hybrid DFT (HSE06) predicts that ScRhPd2 (P4/mmm) has a DOS near EF (about ±0.2 eV) of 0.744 states/eV per atom, a Fermi velocity averaged over the Fermi surface of 4.327 10⁵ m/s, a G_Hill of 69.40 GPa, a Young's modulus (Voigt–Reuss–Hill average) of 183.1 GPa, an elastic stiffness coefficient c11 of 231.1 GPa and an elastic stiffness coefficient c12 of 136.8 GPa.
hybrid DFT (HSE06) predicts that Cu2 Pd2 Zn1 (I4/mmm, no. 139) (on the lattice of Pd2Au2Zn) has a DOS near EF (about ±0.2 eV) of 0.219 states/eV per atom.
MS-B86bl gives In5 Li1 (P4/mmm, no. 123) a DOS near EF (about ±0.2 eV) of 0.452 states/eV per atom.
DFT-PBEsol predicts that NbWVC3 (Amm2) has a DOS near EF (about ±0.2 eV) of 0.714 states/eV per atom, a G_Hill of 162.5 GPa, a Young's modulus (Voigt–Reuss–Hill average) of 417.6 GPa, a Drude plasma energy ħω_p averaged over directions of 4.208 eV, a directionally averaged resistivity–mean free path product of 9.034 10⁻¹⁶ Ω m² and a Voigt-Reuss-Hill Poisson ratio ν_VRH of 0.284.